Simulation summary

[HSE06] MgGeAs2 (I-42d), Ru substituting for Ge, 1 in 8 (remark: doubtful: it includes the strain energy of another functional's geometry): substitutional energy = 1.13 eV